{"compound": "scandium orthoaluminate (ScAlO3)", "space_group": "R32, No. 155", "system": "+2.4% uniaxial strain along [0001]", "method": "DFT-PBE", "E_strain [meV/atom]": 4.643, "uniaxial stress (+ tensile, − compressive) [GPa]": 6.219}
{"compound": "M'-yttrium orthotantalate", "space_group": "P2/c, No. 13", "system": "-2.25% biaxial strain in the (001) plane, other dimensions held", "method": "DFT-PBEsol", "remark": "doubtful", "E_strain [meV/atom]": 15.34}
{"compound": "As1 O6 Pb1 Sb1", "space_group": "P-31c, No. 163", "system": "-1.2% biaxial strain in the (0001) plane", "method": "r2SCAN+rVV10", "remark": "doubtful: it includes the strain energy of another functional's geometry", "E_strain [meV/atom]": 0.065}
{"compound": "Bi8 Te9", "space_group": "R-3m, No. 166", "system": "-2% biaxial strain in the (0001) plane", "method": "r2SCAN+D3(BJ)", "E_strain [meV/atom]": 6.090, "⟨σ∥⟩ (tension positive) [GPa]": -1.416}
{"compound": "orthorhombic tridymite (SiO2)", "space_group": "C2221", "system": "+2% biaxial strain in the (001) plane, other dimensions held", "method": "non-SCC DFTB (tight binding)", "E_strain [meV/atom]": 2.664, "⟨σ∥⟩ (tension positive) [GPa]": 1.552}
{"compound": "Cl1 I1 Tl2", "space_group": "Amm2, No. 38", "system": "-2.4% biaxial strain in the (001) plane, other dimensions held", "method": "rev-vdW-DF2", "E_strain [meV/atom]": 6.212, "⟨σ∥⟩ (tension positive) [GPa]": -1.140}
{"compound": "Mg3Al2N4", "space_group": "C2/c", "system": "+2.4% uniaxial strain along [100]", "method": "DFT-PBEsol", "E_strain [meV/atom]": 2.023, "uniaxial stress (+ tensile, − compressive) [GPa]": 2.480}
{"compound": "Al2 As1 P1", "space_group": "P3m1, No. 156", "system": "+3% biaxial strain in the (0001) plane, other dimensions held", "method": "MACE-MPA-0 (machine-learned potential)", "E_strain [meV/atom]": 23.88, "⟨σ∥⟩ (tension positive) [GPa]": 5.457}
{"compound": "zirconium titanate (ZrTiO4)", "space_group": "Cm, No. 8", "system": "-1.2% biaxial strain in the (010) plane", "method": "rigid-ion Morse (force field)", "E_strain [meV/atom]": 4.659, "⟨σ∥⟩ (tension positive) [GPa]": -4.665}
{"compound": "Cu2ZnSnSe4", "space_group": "I-42m", "system": "+1.6% uniaxial strain along [100]", "method": "PET-MAD-S 1.6+D3(BJ) (machine-learned potential)", "E_strain [meV/atom]": 0.749, "uniaxial stress (+ tensile, − compressive) [GPa]": 0.657}
{"compound": "WMoO6", "space_group": "P4cc", "system": "-0.8% biaxial strain in the (001) plane", "method": "DFT-PBEsol", "E_strain [meV/atom]": 0.802, "⟨σ∥⟩ (tension positive) [GPa]": -1.213}
{"compound": "Br4 Cd1 Hg1", "space_group": "P-4m2, No. 115", "system": "-1% biaxial strain in the (001) plane", "method": "PBE+D3", "E_strain [meV/atom]": 0.435, "⟨σ∥⟩ (tension positive) [GPa]": -0.200}
{"compound": "tetragonal NbRu", "system": "-1.2% uniaxial strain along [110]", "method": "DFT-PBE", "remark": "doubtful", "E_strain [meV/atom]": 1.282}
{"compound": "C1 Si3", "space_group": "P3m1, No. 156", "system": "+2.4% biaxial strain in the (0001) plane", "method": "SevenNet-0 (machine-learned potential)", "remark": "doubtful: it relaxed to a cell whose proportions differ from the given one's by over 8%", "E_strain [meV/atom]": 3.498, "⟨σ∥⟩ (tension positive) [GPa]": 1.603}
{"compound": "violarite (FeNi2S4)", "system": "+1.5% biaxial strain in the (111) plane, other dimensions held", "method": "CHGNet 0.3.0 (machine-learned potential)", "E_strain [meV/atom]": 4.204, "⟨σ∥⟩ (tension positive) [GPa]": 2.274}
{"compound": "Ag6SiMoO8", "space_group": "R3", "system": "+2.25% biaxial strain in the (10-10) plane, other dimensions held", "method": "PET-OMat-S (machine-learned potential)", "E_strain [meV/atom]": 5.620, "⟨σ∥⟩ (tension positive) [GPa]": 2.359}